crystal, space group, system, theory, remark, result
ordered Mn2Ga0.5Al0.5, Cmmm, (001) in-plane biaxial strain of -1.2%, DFT (r2SCAN), -, density of states N(E) averaged over approximately E_F ± 0.2 eV 0.976 states/eV per atom; elastic strain energy 4.709 meV atom⁻¹; average in-plane stress (tensile positive) -5.866 GPa
SrYPt2, Amm2, on the lattice of CaYPt2, r2SCAN+rVV10, -, density of states N(E) averaged over approximately E_F ± 0.2 eV 0.442 states/eV per atom; Fermi-surface average of v_F 5.156 10⁵ m/s
Lu3GaAlN5, I4mm, lattice fixed to that of Sc3GaAlN5, AM05, -, density of states N(E) averaged over approximately E_F ± 0.2 eV 0.014 states/eV per atom
Ti4N3, Cmmm, -, hybrid DFT (HSE06), -, density of states N(E) averaged over approximately E_F ± 0.2 eV 0.396 states/eV per atom; G_VRH 118.4 GPa; Young's modulus E in the Hill approximation 307.1 GPa; Voigt-Reuss-Hill Poisson ratio ν_VRH 0.296; longitudinal acoustic velocity (polycrystalline average) 8.827 km/s; v_t (polycrystal) 4.749 km/s
Sc2NiAs, Amm2, -2% biaxial strain in the (001) plane, r2SCAN+rVV10, -, density of states N(E) averaged over approximately E_F ± 0.2 eV 0.530 states/eV per atom; Fermi-surface average of v_F 3.098 10⁵ m/s
ReMo2Mn, F-43m, -, DFT (PBEsol), not the ground state, density of states N(E) averaged over approximately E_F ± 0.2 eV 1.046 states/eV per atom; Fermi-surface average of v_F 2.371 10⁵ m/s; spin polarisation near the Fermi level 52.28 %; G_VRH 92.82 GPa; Young's modulus E in the Hill approximation 249.6 GPa; elastic stiffness c11 355.1 GPa
2H-niobium disulphide, P63/mmc, "uniaxial ε_[11-20] = +3%, ε_⊥ = 0", HSE06+D3(BJ), -, "density of states N(E) averaged over approximately E_F ± 0.2 eV 0.731 states/eV per atom; elastic strain energy 10.09 meV atom⁻¹; uniaxial stress (+ tensile, − compressive) 5.494 GPa"
Cu3Au-type NbIr3, -, "+2.25% biaxial strain in (001), no Poisson relaxation", TASK, -, density of states N(E) averaged over approximately E_F ± 0.2 eV 0.352 states/eV per atom; Fermi-surface average of v_F 6.600 10⁵ m/s